DFT results

Q: What does HSE06 hybrid DFT give for InNbO4 (space group C2/m)?
A: The energy of formation is -2.31 eV/atom.